| crystal | space group | system | observed | method | remark | result |
|---|---|---|---|---|---|---|
| PbSiC$_2$ | R3m, no. 160 | Sb$_{\mathrm{Pb}}$ defect, under -1% of biaxial strain in the (0001) plane (on the ordered crystal's own axes), 1 in 7 | - | r²SCAN | doubtful: it includes the strain energy of another functional's geometry | energy of substitution -0.48 eV |
| CoCu$_2$(100) surface | C2/m, no. 12 | 6.1 Å film | - | r²SCAN | doubtful: the run may have ended in a false, metastable or unconverged electronic or spin state | DOS within ~0.2 eV of E$_F$ 1.027 states/eV per atom; spin polarization near the Fermi level -67.15 %; largest atomic spin magnetic moment 1.893 μB |
| C40 VSi2 | P6422 | (0001) surface, 10.6 Å film | VSi2 (P6222): work function 3.2 eV (298 K) | GGA-PBEsol | - | work function Φ 4.06 eV |
| Mg6SiSn2 | Immm | - | - | TPSS | doubtful: it includes the strain energy of another functional's geometry | formation energy -0.16 eV per atom |
| K2O | P-3 | (0001) surface, 4.5 Å film | - | GGA-PBE | - | surface formation energy 0.01 J/m² |
| L12 MnPt$_3$(111) surface | - | 4.5 Å film | - | r²SCAN | doubtful: it includes the strain energy of another functional's geometry | surface formation energy 1.78 J/m² |
| VNb$_2$CN$_2$ | P$\bar{6}$m2, no. 187 | - | - | GGA-PBEsol | - | DOS within ~0.4 eV of E$_F$ 0.419 states/eV per atom |
| ordered NaBr$_{0.25}$Cl$_{0.75}$ | Pm$\bar{3}$m, no. 221 | - | - | GGA-PBEsol | - | maximum phonon frequency at Γ (simulation cell) 196.6 cm^-1; E$_{mix}$ (ref. NaCl and NaBr, both Fm$\bar{3}$m) 9.266 meV per atom |
| Sc2SeTe2 | - | sheet | - | GGA-PBEsol | doubtful | electron affinity (EA) 4.78 eV |
| BiSb$_3$SeTe$_5$(010) surface | Cm, no. 8 | 6.4 Å film | - | revPBE | doubtful: it includes the strain energy of another functional's geometry | surface formation energy 0.20 J/m² |
| BiMoN$_3$ | P4mm, no. 99 | free-standing 2D crystal, 2 layers | - | rev-vdW-DF2 | - | cleavage energy E$_{cl}$ 2.72 J/m² |
| ordered Al$_{0.25}$Ga$_{0.75}$As | Pm$\bar{3}$m, no. 221 | Sn$_{\mathrm{Al}}$ defect, 1 in 4 | - | GGA-PBEsol | - | a 5.324 angstrom; average of the 6 shortest interatomic distances from the doping site 2.783 angstrom; volumetric strain based on volume per atom 1.943 % |